Calculated properties

We ran transition-state theory on rev-vdW-DF2//r²SCAN+rVV10 on the reaction O-Si(NCO)3* + H2O → O-Si(NCO)2(OH)* + HNCO (co-reactant's ligand exchange; following O-H* + Si(NCO)4 → O-Si(NCO)3* + HNCO; the grafted Si is bonded to one O of the surface) on a-SiO₂ surface with an areal OH density of 4.1 × 10¹⁴ cm⁻² (1.45 nm² surface cell) (remark: r2SCAN+rVV10 missed its lab check on barriers; a higher saddle may lie on the way; one patch of a glass that a learned potential made) and found that its log10 of the first-order rate constant in s⁻¹ for barrier crossing from the adsorbed state at 300 °C is 5.5 and its log10 of the first-order rate constant in s⁻¹ for barrier crossing from the adsorbed state at 400 °C is 6.2. When the reaction O-In(NMe2)2* + H2O → O-In(NMe2)(OH)* + HNMe2 (co-reactant's ligand exchange; following O-H* + In(NMe2)3 → O-In(NMe2)2* + HNMe2; the grafted In is bonded to one O and one OH of the surface) on hydroxylated wurtzite ZnO(0001) with 5.6×10¹⁴ cm⁻² bridging OH groups (surface cell area 1.08 nm²) is calculated with transition-state theory on r²SCAN+rVV10 (remark: this method missed its lab check on barriers; a barrierless path may exist; the polar slab has an unscreened field; the products lie above the transition state; the reference surface relaxed to a lower form), the log10 k (s⁻¹) for barrier crossing starting from an intermediate, 100 °C is 11.5, the log10 k (s⁻¹) for barrier crossing starting from an intermediate, 200 °C is 11.9 and the log10 k (s⁻¹) for barrier crossing starting from an intermediate, 300 °C is 12.1. When the reaction Sb(CH3)3(g) → Sb(CH3)2* + CH3* (dissociative adsorption; the two halves go to facing atoms of two dimer rows) at whichever two nearby dimer atoms give the lowest path (bare Ge and bare Ge) on 2×1-reconstructed clean Ge(001) (surface cell area 2.56 nm²) is calculated with transition-state theory on RPBE//r²SCAN+rVV10 (remark: r2SCAN+rVV10 missed its lab check on barriers), the log₁₀ of the first-order rate constant for reaction from the adsorbed state, in s⁻¹, at 300 °C is 1.0, the log₁₀ of the first-order rate constant for reaction from the adsorbed state, in s⁻¹, at 400 °C is 2.7 and the log₁₀ of the first-order rate constant for reaction from the adsorbed state, in s⁻¹, at 500 °C is 3.9. When the etch step *TaF2 + *F → TaF3(g) (the Ta is an adatom, and takes F from the terrace) on Ta(110) with 3.3 F per nm² on its terrace (1.23 nm² cell) is calculated with transition-state theory on RPBE//r²SCAN+rVV10 (remark: not checked against measurements; the products lie above the transition state), the log10[k(25 °C)/s⁻¹] for crossing the barrier is -5.1, the log10[k(250 °C)/s⁻¹] for crossing the barrier is 2.5 and the log10[k(600 °C)/s⁻¹] for crossing the barrier is 6.6. When the ligand transfer O* + MoF6 → O-MoF5* + F*, which hands F to a top Y atom (originally bonded to 5 O) on bare bixbyite Y₂O₃(111) surface (surface unit cell of 1.94 nm²) is calculated with transition-state theory on RPBE//r²SCAN+rVV10 (remark: not checked against measurements; a higher saddle may lie on the way; the barrier may be largely the molecule's release from another site), the log10 of the first-order rate constant in s⁻¹ for reaction of the adsorbed reactant at 150 °C is 3.4, the log10 of the first-order rate constant in s⁻¹ for reaction of the adsorbed reactant at 250 °C is 5.3 and the log10 of the first-order rate constant in s⁻¹ for reaction of the adsorbed reactant at 350 °C is 6.6. When the etch step *Ga + *NH2 + HF(g) + NH3(g) → *Ga-F + NH3(g) + NH3(g) (HF turning NH2 into NH3, with NH3 as the proton's relay) on GaN(0001) (0.75 ML NH₂ + 0.25 ML NH₃, occupying all Ga top sites) (surface unit cell of 1.05 nm²) is calculated with transition-state theory on rev-vdW-DF2//r²SCAN+rVV10 (remark: not checked against measurements; the polar slab has an unscreened field), the log10 k (k in s⁻¹) at 25 °C, starting from an intermediate is -10.4, the log10 k (k in s⁻¹) at 250 °C, starting from an intermediate is -0.2 and the log10 k (k in s⁻¹) at 600 °C, starting from an intermediate is 5.1. We ran transition-state theory on r²SCAN+rVV10 on the etch step (*N)3Si(NH2) + HCl(g) → (*N)3SiCl + NH3(g) (HCl replacing NH2) on β-Si₃N₄(101̄0) surface with 4.5 NH₂ groups and 4.5 NH groups per nm² (1.32 nm² supercell) (remark: this method missed its lab check on barriers; a higher saddle may lie on the way; a lower path may exist; a proton is already shared or passed in the adsorbed state; the saddle covers only a later part of the step) and found that its base-10 logarithm of the first-order rate constant in s⁻¹ for reaction of the adsorbed reactant at 25 °C is -11.2, its base-10 logarithm of the first-order rate constant in s⁻¹ for reaction of the adsorbed reactant at 250 °C is -1.0 and its base-10 logarithm of the first-order rate constant in s⁻¹ for reaction of the adsorbed reactant at 600 °C is 4.4. When the reaction O-H* + Ge(OEt)4 → O-Ge(OEt)3* + EtOH (first ligand exchange) on hydroxylated α-Al₂O₃(0001) (15.3 bridging OH nm⁻²) (1.37 nm² surface cell) is calculated with transition-state theory on rev-vdW-DF2//r²SCAN+rVV10 (remark: r2SCAN+rVV10 missed its lab check on barriers; the products lie above the transition state), the log10 of the first-order rate constant in s⁻¹ for barrier crossing from the adsorbed state at 100 °C is 10.3, the log10 of the first-order rate constant in s⁻¹ for barrier crossing from the adsorbed state at 200 °C is 10.8, the log10 of the first-order rate constant in s⁻¹ for barrier crossing from the adsorbed state at 300 °C is 11.1 and the log10 of the first-order rate constant in s⁻¹ for barrier crossing from the adsorbed state at 400 °C is 11.4.